Calculated properties

compound, symmetry, system, theory, remark, result, measured
cubic Rb2AgCrCl6, #225, -, r2SCAN meta-GGA, -, computed band gap 2.0 eV, -
tetragonal Cu2MnSiS4, #82, -, r2SCAN meta-GGA, -, lowest optical vibration at Γ 75 cm⁻¹, -
monoclinic Ca3AuSn3, #12, -, r2SCAN meta-GGA, -, formation energy -0.8 eV per atom, -
rhombohedral Ra8Bi10O27, #148, -, r2SCAN meta-GGA, -, density 9.34 g/cm³; energy above competing phases 71 meV/atom; cohesive energy 4.27 eV/atom; states at Fermi level 0.10 per eV per atom, -
tetragonal LiNiVO4, #95, temperature: 300, Boltzmann equation in r2SCAN+U, without scattering by spins, mean lattice thermal conductivity in r2SCAN+U at 300 K 6.49 W/(m K); lattice thermal conductivity in its worst direction at 300 K by the Boltzmann equation in r2SCAN+U 6.39 W/(m K); ratio of the best direction's lattice thermal conductivity to the worst's at 300 K by the Boltzmann equation in r2SCAN+U 1.05, -
monoclinic CaSnI4, #12, (4 0 -1) surface, r2SCAN meta-GGA, -, surface energy 0.1 J/m², -
orthorhombic Ag2GeS3, #36, element: Ag, "r2SCAN, harmonic", -, "lowest optical phonon at Γ (negative if imaginary) by r2SCAN 26 cm⁻¹; highest phonon at Γ without the LO shift by r2SCAN 415 cm⁻¹; lowest phonon among the waves that double the cell (negative if imaginary) by r2SCAN 17 cm⁻¹; most imaginary phonon (negative, or 0 if there is none) by r2SCAN 0 cm⁻¹; top of the phonon spectrum by r2SCAN 441 cm⁻¹; mean phonon frequency by r2SCAN 178 cm⁻¹", -
hexagonal Ba3CrSe5, #193, -, r2SCAN meta-GGA, -, largest atomic moment 2.90 μB; magnetisation 0.00 T; size of the spin polarisation at Fermi level 0.00 %; lead of parallel spins over the best other order -12 meV per magnetic atom, -
tetragonal ordered Mg0.5Cd0.5GeP2, #82, -, HSE06 hybrid DFT, -, lattice thermal conductivity in its best direction at 300 K by the Boltzmann equation in HSE06 14.91 W/(m K), -
monoclinic K1.5Na0.5CrO4, -, -, r2SCAN meta-GGA, -, shear modulus 21 GPa; Young's modulus 52 GPa, -
PbIn2S4, Pnma, -, "a photodiode's simulation (drift-diffusion, with HSE06's gap and AMSET on r2SCAN's bands)", -, photodiode bandwidth 0.55 GHz; bandwidth-efficiency product 0.55 GHz; saturation current density 134.2 A/cm²; quantum efficiency at 355 nm 100 %, -
orthorhombic TiFe6Al6, #71, -, r2SCAN meta-GGA, -, formation energy -0.3 eV per atom, -
Bi2SnO5, Pnma, -, r2SCAN+rVV10, -, formation energy -1.5 eV per atom, -
Be5Te3Se2, C2, "temperature: 600, bands: hse06, carriers: holes, doping: 19", "derived from AMSET without the carriers' screening of phonons (r2SCAN's bands fitted to HSE06's, with spin-orbit coupling), and from the phonons' Boltzmann equation (r2SCAN+rVV10)", -, peak figure of merit with holes at 600 K for the lattice scaled from 300 K 0.057, -
iridarsenite (IrAs2), P21/c, "temperature: 300, mass of: Ir, mass: 74.9", "Boltzmann equation in the hybrid HSE06, with Ir's mass set to 74.9", -, "mean lattice thermal conductivity at 300 K by the Boltzmann equation in HSE06, with one element's mass changed 47.63 W/(m K); lattice thermal conductivity in its best direction at 300 K by the Boltzmann equation in HSE06, with one element's mass changed 51.24 W/(m K); lattice thermal conductivity in its worst direction at 300 K by the Boltzmann equation in HSE06, with one element's mass changed 41.81 W/(m K); ratio of the best direction's lattice thermal conductivity to the worst's at 300 K by the Boltzmann equation in HSE06, with one element's mass changed 1.23; mean lattice thermal conductivity with one isotope of each element at 300 K by the Boltzmann equation in HSE06, with one element's mass changed 47.72 W/(m K); mean width of the phonons, as a share of their frequency, at 300 K by the Boltzmann equation in HSE06, with one element's mass changed 0.16 %", -
monoclinic Ag2CdSnTe3S, #8, -, r2SCAN meta-GGA, -, volume 31 Å³ per atom, -
triclinic MgVO3, #2, "temperature: 300, grain: 50", r2SCAN+U, -, share of the heat-carrying phonons' scattering that is by four-phonon collisions at 300 K by the Boltzmann equation in r2SCAN+U 4.4 %; free path beyond which half of the heat is carried at 300 K by the Boltzmann equation in r2SCAN+U 38.4 nm; share of the lattice thermal conductivity in r2SCAN+U at 300 K that is left in grains of 50 nm 55.7 %, -
hexagonal Hf5Al3N, #193, -, "r2SCAN, for the best-conducting or the mean polarisation", above a zero of ε1 at 1.07 eV that is too damped to count, energy of the lowest plasmon for the best-conducting or the mean polarisation 16.36 eV, -
Ag2CdSiTeS3, Cm, -, HSE06 hybrid DFT, -, magnetic moment 0.0 μB per atom, -
tetradymite-type Bi2Te2Se, #166, -, HSE06 hybrid DFT, -, computed least direct gap 0.72 eV; computed band gap with spin-orbit coupling 0.24 eV, band gap = 0.3 eV (n-type)
orthorhombic BaRhPb, #62, -, r2SCAN+rVV10, -, shear modulus 13 GPa; Young's modulus 38 GPa, -
CaFe2O4-type BaGd2O4, -, -, "HSE06, on the structure from r2SCAN", -, electronic permittivity 3.95, -
defect chalcopyrite ZnGa2Te4, I-4, -, r2SCAN meta-GGA, -, lattice thermal conductivity along a at 300 K by the Boltzmann equation in r2SCAN 5.43 W/(m K); lattice thermal conductivity along b at 300 K by the Boltzmann equation in r2SCAN 5.43 W/(m K); lattice thermal conductivity along c at 300 K by the Boltzmann equation in r2SCAN 6.28 W/(m K); free path beyond which half of the heat is carried at 300 K by the Boltzmann equation in r2SCAN 99.3 nm; mean lattice thermal conductivity with one isotope of each element at 300 K by the Boltzmann equation in r2SCAN 5.85 W/(m K); share of the heat-carrying phonons' scattering that is by four-phonon collisions at 300 K by the Boltzmann equation in r2SCAN 8.0 %, -
cubic Sr8Ni, #225, -, "Meep, on r2SCAN", -, wire-grid extinction ratio at 193 nm 1.8 dB; wire-grid transmittance at 193 nm 16 %, -
cubic Sr3V5O12, #230, -, r2SCAN+U, -, magnetic moment 0.3 μB per atom, -
tetragonal SrAlGeF, #129, -, r2SCAN meta-GGA, -, magnetic moment 0.0 μB per atom, -
triclinic Sr3Al3N5, #2, -, Boltzmann equation in r2SCAN, -, "share of the lattice thermal conductivity that is tunnelling between modes at 300 K by the Boltzmann equation in r2SCAN 7.00 %; ratio of the best direction's lattice thermal conductivity to the worst's at 300 K by the Boltzmann equation in r2SCAN 1.36; lattice thermal conductivity in its worst direction at 300 K by the Boltzmann equation in r2SCAN 4.74 W/(m K); mean width of the phonons, as a share of their frequency, in r2SCAN at 300 K 1.3 %; mean lattice thermal conductivity at 300 K by the Boltzmann equation in r2SCAN 5.39 W/(m K)", -
orthorhombic Ag2SiTe2S, #36, -, r2SCAN+rVV10, -, formation energy -0.2 eV per atom, -
La2W3O12, C2/c, -, Boltzmann equation in r2SCAN, -, "share of the lattice thermal conductivity that is tunnelling between modes at 300 K by the Boltzmann equation in r2SCAN 21.41 %; mean width of the phonons, as a share of their frequency, in r2SCAN at 300 K 2.9 %", -
monoclinic BiInS4, #10, -, vdW-DF3-opt2, -, formation energy -0.3 eV per atom, -
SrZnBi2, I4/mmm, (112) surface, DFT (PBEsol), -, work function 3.5 eV, -
tetragonal Mg4VO5, #87, -, Boltzmann equation in r2SCAN+U, -, "share of the lattice thermal conductivity that is tunnelling between modes at 300 K by the Boltzmann equation in r2SCAN+U 1.60 %; mean width of the phonons, as a share of their frequency, at 300 K by the Boltzmann equation in r2SCAN+U 0.66 %", -